monoclinic TaNbAl6 [No. 12], V_Al^0 (next to 8 Al, 3 Nb and 1 Ta), 24-atom cell, from the pure elements; LDA (remark: doubtful: it includes the strain energy of another functional's geometry); formation energy 2.96 eV